PBE gives In$_4$AlN$_3$Sb$_2$ (Cm, #8) a formation enthalpy of -0.05 eV/atom.